First-principles data

At the DFT-PBEsol level, triclinic Nb₁₂Al₁₃Co (space group No. 1) (middle pair) (remark: doubtful) shows a binding energy Eb of the defect pair (negative for attraction) of 0.207 eV.
According to r2SCAN+D3(BJ)-ATM+SOC, Pt12HfIn7 (space group P-6m2) (close pair) (remark: doubtful: it includes the strain energy of another functional's geometry) has a binding energy Eb of the defect pair (negative for attraction) of -0.157 eV.